DFT results

We ran r2SCAN+rVV10 on TaCu₃Se₂S₂ in Cmm2, no. 35 (remark: doubtful: it includes the strain energy of another functional's geometry) and found that its ΔH_mix relative to Cu₃TaSe₄ (P4̄3m) and Cu₃TaS₄ (P4̄3m) is -3.408 meV per atom.